Calculated properties

[HSE] monoclinic HfO₂ [P2₁/c, No. 14], La_Hf-Lu_Hf pair, charge -1, spin 1/2, about C1 symmetry, nucleus: Lu with 7 O at 2.13 to 2.47 Å, part of the defect, 2.14 Å from the atom with the most spin (remark: this charge is never the stable one; the isotropic part lacks core polarization): Fermi contact hyperfine coupling of ¹⁷⁵Lu = -56.6 MHz, anisotropic ¹⁷⁵Lu hyperfine constant b (A∥ = a + 2b) = 3.31 MHz